DFT results

r²SCAN predicts that Ti2TaMn2 (space group Cmcm) has a states at the Fermi level of 0.54 per eV per atom.
r²SCAN predicts that monoclinic Pt$_{7}$Rh$_{3}$ (space group C2/m, no. 12) has a states at the Fermi level per eV per atom of its element (Rh 4d) of 1.73 and a states at the Fermi level per eV per atom of its element (Pt 5d) of 1.10.
r2SCAN+rVV10 predicts that C4H6ClN3Zn (space group P21/c) has an elastic constant (C11) of 20.3 GPa, an elastic constant (C12) of 16.6 GPa, an elastic constant (C13) of 16.9 GPa, an elastic constant (C22) of 34.4 GPa, an elastic constant (C23) of 28.0 GPa and an elastic constant (C33) of 47.6 GPa.
r2SCAN+rVV10 gives hexagonal Y$_{2}$Cs$_{3}$I$_{9}$ (space group P6$_{3}$/mmc, no. 194) an electron mass (in the ab plane) of 0.90 m_e and an electron mass (along c) of 0.94 m_e.